Formula; Symmetry; Case; Functional; Remark; Result
GeSb2Se2Te2; -; sheet, +2.25% uniaxial strain along a shortest lattice vector; LAK; doubtful; VBM depth below vacuum 5.73 eV
Pd2AuAg; C2/m; at 5 GPa; EAM (force field); -; volume per atom 15.3 A^3/atom
Br5CoCs3; I4/mcm; -; HSE06; -; computed bandgap 4.18 eV
BiCo2MnO6; Cmcm; -; PBE+U; -; largest atomic spin magnetic moment 2.720 μB
PtS4Sn; P3m1; -0.8% biaxial strain in the (0001) plane; WC; -; electron band mass 0.53 m0
AuSbSn8; C222; +0.75% biaxial strain in the (001) plane; PBEsol; -; volume per atom 27.5 A^3/atom
Sc2InAlN4; R-3m; +2% uniaxial strain along [0001]; PBEsol; -; computed direct band gap 1.905 eV
Zn3TeO6; R3; -; PBE; -; electron band mass 0.22 m0